Computed values

With rev-vdW-DF2, we obtain for the band of the antisymmetric deformation of CH3 bonded to C (mixed with the scissor of CH2 bonded to C and N; 5 modes per cell) at the reacting site after the step O-H* + SiMe3(NEt2) → O-SiMe2(NEt2)* + CH4 on amorphous SiO₂ with a surface OH density of 4.1 nm⁻² (A_cell = 1.5 nm²) (remark: such values missed their lab check in r2SCAN+rVV10; one small patch, and a learned potential made the glass; the product may have lower forms) an intensity-weighted mean harmonic frequency of 1444 cm^-1.